Calculated properties

We ran r²SCAN on Ba2O7Ta2 [Cmcm, No. 63] and found that its bulk modulus B is 109 GPa.

When Hg3BeSe4 [I-42m] is calculated with r²SCAN, the net magnetization is 0.00 μ_B/atom.

When AlNiTa4 [P4/mcc, No. 124] is calculated with r2SCAN, intrinsic part, bands filled at 300 K, the SHC for spin along the spin-current direction (r2SCAN) is 43 ħ/e S/cm and the intrinsic spin Hall conductivity calculated with r²SCAN is -454 ħ/e S/cm.

When Al3CrMg2S8 [R-3m, No. 166] is calculated with Boltzmann equation in the hybrid HSE06 (remark: without scattering by spins), the ratio of maximum to minimum directional lattice thermal conductivity at room temperature from the Boltzmann transport equation with HSE06 is 1.19, the lowest principal lattice thermal conductivity (LTC) at room temperature from an HSE06 phonon BTE calculation is 12.13 W/(m K) and the Tr(κ_ph)/3 at room temperature at the HSE06 level is 12.9 W/(m K).

When CN4Si2 [Pba2, No. 32] is calculated with r2SCAN+rVV10, the volumetric mass density is 2.32 g cm⁻³, the energy relative to competing phases is 96 meV per atom and the cohesive energy per atom is 6.03 eV per atom.

We ran r²SCAN on Au3Ho3Sb4 [I-43d, No. 220] and found that its volumetric mass density is 10.92 g cm⁻³ and its energy relative to competing phases is -46 meV per atom.

When the (11-20) surface of In4O9Sc2 [P-3c1, No. 165] is calculated with r²SCAN, the γ_surf is 1.54 J/m2.

When Ca2GeRh3 [R-3m, No. 166] is calculated with isotropic Eliashberg theory in PBEsol, the superconducting critical temperature T_c from the isotropic Eliashberg equations is 0.1 K.